Computed values

r2SCAN+rVV10 predicts that a SnPbK2Br2Cl4(100) slab (P21/c, no. 14) has a surface energy per unit area of 0.18 J/m^2.
HSE06 gives ZnSiO2(OH)2 (C2) a computed band gap of 5.52 eV.
r2SCAN+rVV10, with faces that a learned potential relaxed and DFT didn't gives ordered Ta7Te3.5Se9.5 (R3, no. 146) a nanoparticle formation energy ΔEf at a size of 5 nm, using slab models relaxed only with a machine-learned interatomic potential of -0.647 eV atom⁻¹.
HSE06 gives Lu2LaO3N (Pnma, no. 62) a computed band gap of 2.61 eV.
HSE06 gives SnPtSbS4Cl3 (P-1, no. 2) a computed band gap of 2.18 eV.
r2SCAN gives a neutral vacant Mg site in TlMgAs (P21/m, no. 11) (Mg-rich chemical potentials) a ΔEf of 2.28 eV.
r2SCAN+rVV10 predicts that B2AsP (P3m1, no. 156) has an E_form of -0.27 eV atom⁻¹.
r2SCAN gives Nb2B3Sb (Imma, no. 74) a magnetic moment per atom of 0.00 μB per atom.